Task: estimate the optB88-vdW result for a neutral B interstitial in Pd5HgAs in P4/mmm (28-atom cell, from the pure elements) (remark: doubtful: it includes the strain energy of another functional's geometry).
Answer: formation enthalpy 1.14 eV

Q: What does vdW-DF3-opt2 give for the (100) facet of monoclinic Zn₆S₅Te in C2 (thickness t = 17.4 Å)?
A: The conduction band minimum below the vacuum level is 4.20 eV.